Simulation summary

KSrReH9 (Pnma)
functional: r2SCAN meta-GGA
total DOS at the Fermi energy calculated with SOC: 0.12 per eV per atom